Simulation summary

tetragonal Cu2CdGeTe4 (I-42m, no. 121), vacancy on the Cu sublattice, in the growth environment that most promotes this defect | r2SCAN+rVV10 with HSE06 band edges | formation energy at the VBM for charge state 0: 0.29 eV | formation energy at the VBM for charge state -1: 0.33 eV